Computed values

Ta$_4$CrW$_3$N$_4$ (#107), +3% equibiaxial strain in (001), other strain components zero by r2SCAN meta-GGA (remark: doubtful) → strain-induced change in total energy 51.47 meV atom⁻¹
Nb3MoN4 (P-6m2), +1.5% biaxial strain in the (0001) plane by CHGNet 0.3.0 (machine-learned potential) → strain-induced change in total energy 3.209 meV atom⁻¹, average in-plane stress (tensile positive) 3.208 GPa
A-type lanthanum oxide, biaxially strained by -2% in the (11-20) plane by DFT (PBEsol) → strain-induced change in total energy 6.551 meV atom⁻¹, average in-plane stress (tensile positive) -3.195 GPa
BrCl2Li2Rb (Immm, No. 71), [010] axis strained uniaxially by +0.8% by r2SCAN meta-GGA → strain-induced change in total energy 0.108 meV atom⁻¹, uniaxial stress (tension positive) 0.178 GPa
Hf$_3$Mn$_2$Pd (#123), biaxially strained by +2% in the (110) plane by r2SCAN meta-GGA (remark: doubtful) → strain-induced change in total energy 10.88 meV atom⁻¹
CuNbO$_3$ (#14), +2% equibiaxial strain in (001), other strain components zero by MACE-MPA-0+D3(BJ) (machine-learned potential) → strain-induced change in total energy 9.785 meV atom⁻¹, average in-plane stress (tensile positive) 6.553 GPa
TiCo$_5$Al$_4$ (#123), uniaxial [110] strain of +2% by SevenNet-l3i5 (machine-learned potential) → strain-induced change in total energy 2.894 meV atom⁻¹, uniaxial stress (tension positive) 3.874 GPa
1T-platinum disulfide (#164), under +2.25% shear between [11-20] and [0001] by r²SCAN+D3(BJ) → strain-induced change in total energy 0.776 meV atom⁻¹, shear stress component 0.596 GPa
Ni3Sn4 (C2/m), -2.4% uniaxial strain along [100] by r2SCAN meta-GGA → strain-induced change in total energy 5.251 meV atom⁻¹, uniaxial stress (tension positive) -3.920 GPa
LaCr2Si2 (I4/mmm), +1.6% uniaxial strain along [110], other dimensions held by MACE-MPA-0 (machine-learned potential) → strain-induced change in total energy 2.074 meV atom⁻¹, uniaxial stress (tension positive) 2.295 GPa
In2Ti2O7 (C2/m), -1% biaxial strain in the (001) plane by vdW-DF → strain-induced change in total energy 1.568 meV atom⁻¹, average in-plane stress (tensile positive) -1.734 GPa
InGa$_4$P$_2$As$_3$ (#44), biaxially strained by -1.5% in the (001) plane by PET-OMAD-S (machine-learned potential) → strain-induced change in total energy 3.278 meV atom⁻¹, average in-plane stress (tensile positive) -1.564 GPa